DFT results

| formula | space group | functional | result |
|---|---|---|---|
| La$_4$Bi$_2$AsN$_2$ | C2/m | r2SCAN+rVV10 | absorptive part of the interband relative permittivity at 3 eV 9.7; absorptive part of the interband relative permittivity at 5 eV 7.3 |
| Ca2RuRhSi2 | P-4m2 | DFT-r2SCAN | absorptive part of the interband relative permittivity at 3 eV 8.5; absorptive part of the interband relative permittivity at 5 eV 6.5 |
| ScPd$_4$Au$_4$ | I4/mmm | DFT-r2SCAN | absorptive part of the interband relative permittivity at 0.5 eV 35; absorptive part of the interband relative permittivity at 0.75 eV 31; absorptive part of the interband relative permittivity at 1 eV 28; absorptive part of the interband relative permittivity at 1.25 eV 28; absorptive part of the interband relative permittivity at 1.5 eV 28; absorptive part of the interband relative permittivity at 2 eV 17 |
| Ca3Pd7Cu2 | R-3m | DFT-r2SCAN | absorptive part of the interband relative permittivity at 0.5 eV 38; absorptive part of the interband relative permittivity at 0.75 eV 29; absorptive part of the interband relative permittivity at 1 eV 42; absorptive part of the interband relative permittivity at 1.25 eV 39; absorptive part of the interband relative permittivity at 1.5 eV 33; absorptive part of the interband relative permittivity at 2 eV 19 |
| Sr$_2$LaYSe$_4$ | P2/m | r2SCAN+rVV10 | absorptive part of the interband relative permittivity at 3 eV 0.72; absorptive part of the interband relative permittivity at 5 eV 6.0 |
| Eu2Ge | Pnma | DFT-r2SCAN | absorptive part of the interband relative permittivity at 3 eV 12; absorptive part of the interband relative permittivity at 5 eV 6.1 |
| HfNiP | P63/mmc | DFT-r2SCAN | absorptive part of the interband relative permittivity at 0.5 eV 43; absorptive part of the interband relative permittivity at 0.75 eV 20; absorptive part of the interband relative permittivity at 1 eV 14; absorptive part of the interband relative permittivity at 1.25 eV 16; absorptive part of the interband relative permittivity at 1.5 eV 16; absorptive part of the interband relative permittivity at 2 eV 13 |
| Sc$_5$Mg$_2$Pt$_2$Ag | P4/mbm | DFT-r2SCAN | absorptive part of the interband relative permittivity at 0.5 eV 82; absorptive part of the interband relative permittivity at 0.75 eV 48; absorptive part of the interband relative permittivity at 1 eV 32; absorptive part of the interband relative permittivity at 1.25 eV 25; absorptive part of the interband relative permittivity at 1.5 eV 19; absorptive part of the interband relative permittivity at 2 eV 15 |